{"compound": "a-InGaZnO4", "system": "O atom (bonded to 3 In; 3.17 Å from the defect) at an O vacancy (charge 0; the missing O was bonded to 2 In and 1 Ga; nearest metals Ga at 1.7 Å, In at 1.9 Å, In at 2.7 Å, In at 3.5 Å and In at 3.6 Å)", "method": "r2SCAN", "remark": "such values missed their lab check; a learned potential made the glass", "quadrupole coupling C_Q of ¹⁷O [MHz]": 5.46, "field-gradient asymmetry η": 0.70}